First-principles data

At the rev-vdW-DF2 level, Si2Cl6(ads) → SiCl2SiCl3(ads) + Cl(ads) on Si-terminated CoSi2(111), PF3-precovered at 1.8 nm⁻² (supercell area of 1.12 nm²) (remark: this method missed its lab check on clean surfaces' barriers) shows an activation barrier relative to the adsorbed reactant of 1.12 eV, a saddle-point energy with respect to the gaseous reactant of 0.50 eV and a change in apparent activation energy relative to the clean surface, both measured from the gas phase of 0.15 eV.